a mean-field microkinetic model on rev-vdW-DF2 (worse than guessing on published processes) gives thermal ALD of Mo on Mo(321) from Mo(C6H6)2, then H2O (doses: 10 Pa for 2 s then 100 Pa for 10 s, with 5 s purges) (remark: this model missed its lab check; every site acts as a step edge in the model; the precursor already loosens a ligand as it lands; the model has no sink for the precursor's carbon, so any that stays limits growth; saturation is unsure, as dense layers rebuild the surface; no growth of Mo, with solid MoC favoured; that may be false, as this functional puts deposition too far uphill) a net Mo growth per cycle at 200 °C of 0.038 atoms/nm².
RPBE + transition-state theory with r2SCAN vibrations gives cobalt monosilicide (CoSi) (P2<sub>1</sub>3, No. 198) (0.2 at.% Si-rich) (remark: the same calculation in r2SCAN missed its lab check on diffusion in compounds; a lower path may exist) an E<sub>a</sub> of the net-transport (non-tracer) diffusivity of Co at 300 °C of 3.05 eV, a log10 of the mass-transport (non-tracer) diffusion coefficient of Co in cm²/s at 100 °C of -43.7, a log10 of the mass-transport (non-tracer) diffusion coefficient of Co in cm²/s at 300 °C of -29.3 and a log10 of the mass-transport (non-tracer) diffusion coefficient of Co in cm²/s at 400 °C of -25.3.
transition-state theory on r2SCAN+rVV10 gives the reaction O-H* + Ru(cymene)(chd) → O-Ru(cymene)(chd·H)* (Ru(cymene)(chd) = (1,3-cyclohexadiene)(p-cymene)ruthenium) at a full inhibitor layer of (dimethylamino)trimethylsilane (bound by SiMe3(NMe2) + H* → SiC3H9* + C2H7N; 0.7 per nm²) on methylated amorphous SiO2 (a model of SiOCH), with 2.8 Si-CH3 and 1.4 OH per nm² (1.45 nm² cell, gas at 10 Pa) (remark: not checked against measurements; from a constrained structure, not a true saddle; one patch of a glass that a learned potential made; the slab may have a lower form; with estimated vibrations) an Arrhenius activation energy E<sub>a</sub> with the adsorbed state as initial state, T = 250 °C of 1.67 eV, a log10 of the prefactor of the reaction from the adsorbed state in s⁻¹ at 250 °C of 11.9, a common logarithm of the forward reaction rate coefficient (per second, from the adsorbed state) at 250 °C of -4.2, a log10 of the backward rate constant (s⁻¹) at 250 °C of 1.2 and a log10 of the site-normalized forward reaction rate in s⁻¹ at 250 °C, treating the reaction as irreversible of -12.3.
ωB97M-V/SMD//B3LYP-D4 with 12 explicit outer waters predicts that the aqueous protolytic equilibrium [Pb(C<sub>3</sub>H<sub>4</sub>N<sub>2</sub>)(H<sub>2</sub>O)<sub>3</sub>]²⁺ ⇄ [Pb(C<sub>3</sub>H<sub>4</sub>N<sub>2</sub>)(OH)(H<sub>2</sub>O)<sub>2</sub>]⁺ + H⁺ (ligand, in any protonation state: imidazole) (remark: this method missed its lab check; the method's mean absolute error on like measurements is 1.6 log units) has a −log K<sub>a</sub> at 25 °C of 8.0 and a standard molar Gibbs energy of reaction at 25 °C of 45.9 kJ/mol.